| compound | space group | system | method | remark | result | measured |
|---|---|---|---|---|---|---|
| tetragonal CrN (chromium nitride) | #139 | -1.2% biaxial strain parallel to (100) | PBEsol | doubtful | average DOS within approximately ±0.4 eV of the Fermi level 0.643 states/eV per atom | - |
| rhombohedral TiNb2Mo3Co7 | #160 | - | r²SCAN | - | average DOS within approximately ±0.4 eV of the Fermi level 1.017 states/eV per atom; degree of spin polarisation around EF -16.35 %; maximum local spin moment 1.939 Bohr magnetons | - |
| orthorhombic ordered Ta0.75Nb0.25C | #69 | - | revPBE | - | average DOS within approximately ±0.4 eV of the Fermi level 0.315 states/eV per atom | - |
| Nb3Te4 | P63/m | +1% biaxial strain in the (0001) plane | PBEsol | - | average DOS within approximately ±0.4 eV of the Fermi level 0.431 states/eV per atom | - |
| orthorhombic ordered TiGe0.5Si1.5 | #21 | +1.8% [010]/[001] shear strain | PBEsol | - | average DOS within approximately ±0.4 eV of the Fermi level 0.362 states/eV per atom; elastic strain energy 1.163 meV/atom; shear stress component 1.429 GPa | - |
| hexagonal ReWMo2S8 | #187 | - | LDA | - | average DOS within approximately ±0.4 eV of the Fermi level 0.251 states/eV per atom | - |
| tetragonal TiZn2 | #139 | - | PBEsol | - | average DOS within approximately ±0.4 eV of the Fermi level 0.663 states/eV per atom; relative energy vs. the P63/mmc polymorph -6.33 meV/atom | - |
| hexagonal WC2 | #194 | lattice fixed to that of WB2 | PBEsol | - | average DOS within approximately ±0.4 eV of the Fermi level 0.476 states/eV per atom | - |
| Au2CuSn3 | P-3m1 | -2% uniaxial strain along [1-100] | PBE | - | average DOS within approximately ±0.4 eV of the Fermi level 0.339 states/eV per atom | - |
| B2 MnZn | Pm-3m | -1.6% biaxial strain in the (001) plane | optB88-vdW | - | average DOS within approximately ±0.4 eV of the Fermi level 0.684 states/eV per atom; maximum local spin moment 3.275 Bohr magnetons | unstrained Mn0.50Zn0.50 (alloy, β1, CsCl type, Pm-3m): ordered moment 3.4 μB (for Mn, canted, total Mn moment, neutron diffraction) |
| Hf2SSe2Te | Cm | +1.2% uniaxial strain along [001] | PBE+D3(BJ) | doubtful | average DOS within approximately ±0.4 eV of the Fermi level 0.149 states/eV per atom | - |
| orthorhombic NbW3Se8 | #25 | ε_[100] = -3%, uniaxial | r2SCAN+D3(BJ) | - | average DOS within approximately ±0.4 eV of the Fermi level 0.252 states/eV per atom; elastic strain energy 11.72 meV/atom; uniaxial normal stress (compression negative) -6.151 GPa | - |
| cubic KTiH3 | #221 | lattice fixed to that of KVH3 | PBE | doubtful | average DOS within approximately ±0.4 eV of the Fermi level 0.686 states/eV per atom | - |
| CuAu-I-type MnNi | - | at 9 GPa | PBEsol | doubtful: the run may have ended in a false, metastable or unconverged electronic or spin state | average DOS within approximately ±0.4 eV of the Fermi level 0.952 states/eV per atom; maximum local spin moment 2.691 Bohr magnetons | - |
| potassium-intercalated graphite (KC8) | - | - | RPBE | doubtful | average DOS within approximately ±0.4 eV of the Fermi level 0.187 states/eV per atom | - |
| Ta2HfNbCo6Ge2 | P3m1 | - | r²SCAN | - | average DOS within approximately ±0.4 eV of the Fermi level 1.008 states/eV per atom | - |